Simulation summary

[optB86b-vdW, Reuss's bound, as under hydrostatic pressure] PbBrF (P4/nmm): bulk modulus K = 44 GPa